amorphous In-Zn-O with In:Zn = 2:1, In atom (bonded to 4 O; to 5 O without the defect; 2.03 Å from the defect) at an O vacancy (charge +2; the missing O was bonded to 3 In; nearest metals In at 2.0 Å, In at 2.5 Å, In at 3.4 Å, In at 3.5 Å and In at 3.7 Å); LAK on r2SCAN geometries (remark: such values missed their lab check, which had only other elements; a learned potential made the glass); C_Q(¹¹⁵In) 344 MHz
amorphous In-Ga-O with In:Ga = 2:1, In atom (bonded to 6 O; 2.15 Å from the defect) at an O vacancy (charge +2; the missing O was bonded to 4 In; nearest metals In at 2.1 Å, In at 2.2 Å, In at 2.4 Å, In at 2.7 Å and In at 3.2 Å); DFT (r2SCAN) (remark: such values missed their lab check, which had only other elements; a learned potential made the glass); C_Q(¹¹⁵In) -281 MHz; quadrupolar asymmetry 0.25